First-principles data

r2SCAN meta-GGA run on ZrN in Fm-3m, no. 225, biaxial tension, εxx = εyy, σzz = 0, z ⊥ (111) finished: stiffness of the softest long-wavelength acoustic mode at 10% biaxial strain = 68.0 GPa